Simulation summary

1. Na6PBi in P-6m2, hexagonal, (0001) biaxial strain, ε = +2.25%: WC lowest zone-center optical phonon frequency (negative if imaginary) 54.58 cm^-1